{"compound": "Ta3MoO6", "space_group": "R3, No. 146", "method": "PET-OMat-S (machine-learned potential)", "remark": "doubtful: the cell is unstable against strain in DFT", "C44 [GPa]": 126.5, "Poisson's ratio (Voigt–Reuss–Hill average)": 0.429}
{"compound": "Zr2CuZn", "space_group": "P4/mmm, No. 123", "method": "SevenNet-0 (machine-learned potential)", "remark": "doubtful: it relaxed to a cell whose proportions differ from the given one's by over 8%", "C44 [GPa]": 37.43, "Poisson's ratio (Voigt–Reuss–Hill average)": 0.422, "polycrystalline P-wave velocity [km s⁻¹]": 4.401, "S-wave velocity of the polycrystalline material [km s⁻¹]": 1.615, "Debye temperature from elastic constants [K]": 208.0}
{"compound": "YPd5Sb", "space_group": "P4/mmm, No. 123", "method": "SevenNet-0 (machine-learned potential)", "C44 [GPa]": 35.12, "Poisson's ratio (Voigt–Reuss–Hill average)": 0.404, "polycrystalline P-wave velocity [km s⁻¹]": 4.213, "S-wave velocity of the polycrystalline material [km s⁻¹]": 1.690, "Debye temperature from elastic constants [K]": 214.3}
{"compound": "AgMg2GaTe4", "space_group": "I-42m", "method": "PET-OMat-S (machine-learned potential)", "C44 [GPa]": 19.37, "Poisson's ratio (Voigt–Reuss–Hill average)": 0.325, "polycrystalline P-wave velocity [km s⁻¹]": 3.476, "S-wave velocity of the polycrystalline material [km s⁻¹]": 1.771, "Debye temperature from elastic constants [K]": 184.0}
{"compound": "Ga4BP5", "space_group": "I-4", "method": "GFN1-xTB (tight binding)", "C44 [GPa]": 54.75, "Poisson's ratio (Voigt–Reuss–Hill average)": 0.254, "hardness (Vickers, empirical estimate) [GPa]": 6.712, "polycrystalline P-wave velocity [km s⁻¹]": 6.054, "S-wave velocity of the polycrystalline material [km s⁻¹]": 3.479, "Debye temperature from elastic constants [K]": 423.1}
{"compound": "KLaO2", "space_group": "P6_3/mmc, No. 194", "method": "SevenNet-l3i5 (machine-learned potential)", "C44 [GPa]": 16.69, "Poisson's ratio (Voigt–Reuss–Hill average)": 0.300, "polycrystalline P-wave velocity [km s⁻¹]": 4.872, "S-wave velocity of the polycrystalline material [km s⁻¹]": 2.605, "Debye temperature from elastic constants [K]": 324.5}
{"compound": "HfPd2Ag", "space_group": "P4/mmm, No. 123", "method": "HISS", "C44 [GPa]": 66.11}
{"compound": "CaYAgIn", "space_group": "F-43m, No. 216", "method": "DFT-PBEsol", "C44 [GPa]": 41.38, "unscreened plasma energy averaged over polarisation directions [eV]": 4.404, "(ρλ)_avg over directions [10⁻¹⁶ Ω m²]": 14.23, "Poisson's ratio (Voigt–Reuss–Hill average)": 0.310, "polycrystalline P-wave velocity [km s⁻¹]": 3.885, "S-wave velocity of the polycrystalline material [km s⁻¹]": 2.038}